Simulation summary

Within PBEsol, Mo-doped Σ5 (310)[001] symmetric tilt grain boundary in fcc Cu (1.24 solute atoms per nm²) (remark: the same calculation in r2SCAN missed its lab check) is found to have a segregation energy at the most stable site, relative to the most stable site in bulk Cu (negative = bound) of -0.78 eV.